Simulation summary

Compound; Space group; Case; Theory; Remark; Result
Al4Si; I4/m; interstitial Al; r²SCAN; with one Si atom pushed out of its site, with the framework broken; binding energy Eb of one inserted Al atom -1.57 eV
NaPrSe2; R-3m; interstitial Al; r²SCAN+rVV10; may include the filling of a band; "binding energy Eb of one inserted Al atom -3.35 eV; voltage on addition of one Al atom -1.12 V"
weberite-type La3TaO7; Cmcm; interstitial Al; r²SCAN; with the framework broken; binding energy Eb of one inserted Al atom -2.42 eV
Hf4N5; I4/m; interstitial Al; r²SCAN; -; "binding energy Eb of one inserted Al atom 1.46 eV; voltage on addition of one Al atom 0.49 V; change in cell volume induced by one extra aluminum atom -4.3 Å3; difference in total cell magnetic moment (with minus without one interstitial Al atom) 0.00 μB"
W5N6; P63/mcm, hexagonal; Al interstitial defect; r²SCAN; -; "binding energy Eb of one inserted Al atom -1.54 eV; voltage on addition of one Al atom -0.51 V; change in cell volume induced by one extra aluminum atom 3.4 Å3; difference in total cell magnetic moment (with minus without one interstitial Al atom) 0.00 μB"